wurtzite aluminum nitride, Mo replacing Al, charge +2, spin 1/2, about Cs symmetry, nucleus: N with 1 Mo at 1.95 Å and 3 Al at 1.96 Å, 1.95 Å from the atom with the most spin by PBEsol on HSE06 geometries -> isotropic ¹⁴N hfcc -2.24 MHz, ¹⁴N dipolar HFCC A_dip (A∥ = A_iso + 2A_dip) 3.15 MHz, C_Q(¹⁴N) -0.71 MHz, net unpaired spin inside the atomic Voronoi polyhedron 0.062 electrons